Calculated properties

Cs2RbPF6 [Fm-3m] was studied in SOGGA (remark: doubtful), where its effective mass of electrons equals 1.10 m_0.

Within r2SCAN meta-GGA, ordered Cs1.5K0.5S [P-4m2] is found to have an effective mass of electrons of 0.37 m_0.

Within HSEsol, Sr2CuAgF8 [Fmmm] is found to have an effective mass of electrons of 1.92 m_0.

Within DFT-LDA, TaPtIn [F-43m] is found to have an effective mass of electrons of 0.20 m_0.

Ag2AlAsS4 [P1] was studied in r2SCAN meta-GGA, where its effective mass of electrons equals 0.53 m_0.

ordered Cd0.5Hg0.25Zn0.25S [Pmm2] was studied in PBEsol+D3(BJ), where its effective mass of electrons equals 0.11 m_0.

Within r2SCAN meta-GGA, Mg2Zn3S4Te [R3m] is found to have an effective mass of electrons of 0.21 m_0.

Within r2SCAN meta-GGA, SnHfSi2O8 [C2/m] is found to have an effective mass of electrons of 0.43 m_0.

Within MGGAC, ordered Zn0.5Hg0.5InF5 [P-1] is found to have an effective mass of electrons of 0.49 m_0.

Within SG4, Li2Ba2SbBi [P-6m2] is found to have an effective mass of electrons of 0.31 m_0.

BaCu2SiS4 [I-42m] was studied in mBJ, where its effective mass of electrons equals 0.54 m_0.

Within r2SCAN+D3(BJ), ordered Mg0.2Cd0.8Te0.4S0.6 [Cm] is found to have an effective mass of electrons of 0.15 m_0.

Within OFR2, HgTlInSnI4 [Cm] is found to have an effective mass of electrons of 0.30 m_0.

Within mBJ, PbSi6C7 [I-4m2] is found to have an effective mass of electrons of 0.36 m_0.

CuGaC4PN3 [R3m] was studied in r2SCAN+D3(BJ)-ATM (remark: doubtful), where its effective mass of electrons equals 1.95 m_0.

Within r2SCAN meta-GGA, Na2CaO2 [P-3m1] is found to have an effective mass of electrons of 0.41 m_0.

Within r2SCAN meta-GGA, In3Al2GaSb6 [P31m] is found to have an effective mass of electrons of 0.06 m_0.

TlIn3H4S4 [P1] was studied in rVV10, where its effective mass of electrons equals 0.29 m_0.

Within DFT (PBEsol), Bi3Tl3Se2STe3 [Cm] (remark: doubtful: the gap is so narrow that the bands may be inverted) is found to have an effective mass of electrons of 0.09 m_0.

MgZn3TeS2Se [Amm2] was studied in optB88-vdW, where its effective mass of electrons equals 0.12 m_0.

ordered AlAs0.8Sb0.2 [I-4m2] was studied in mBJ, where its effective mass of electrons equals 0.40 m_0.

Within rVV10, In2Ga6Se7S [P3m1] (remark: doubtful: the gap is so narrow that the bands may be inverted) is found to have an effective mass of electrons of 0.06 m_0.

Within DFT-LDA, InGaSTe [Pm] is found to have an effective mass of electrons of 0.22 m_0.

Within DFT-LDA, Sc5AgS8 [F-43m] is found to have an effective mass of electrons of 0.57 m_0.

Within r2SCAN+D3(BJ)-ATM, SrAs2Se2S2 [P1] is found to have an effective mass of electrons of 0.35 m_0.

Within r2SCAN meta-GGA, ordered Sc0.5In0.25Al0.25N [R-3m] is found to have an effective mass of electrons of 0.54 m_0.

LiBrF2 [P63/mmc] was studied in r2SCAN+D3(BJ), where its effective mass of electrons equals 0.83 m_0.

Within DFT (PBEsol), MgScAlS4 [Imma] is found to have an effective mass of electrons of 0.38 m_0.

Cs2SrCl4 [I4/mmm] was studied in r2SCAN meta-GGA, where its effective mass of electrons equals 0.45 m_0.

Ag2HgSiS2Se2 [C2] was studied in DFT (PBEsol) (remark: doubtful: the gap is so narrow that the bands may be inverted), where its effective mass of electrons equals 0.10 m_0.

BeZn2S2Se [I-4m2] was studied in SOGGA, where its effective mass of electrons equals 0.19 m_0.

La6BiAsO12 [R-3] was studied in DFT (PBEsol), where its effective mass of electrons equals 1.76 m_0.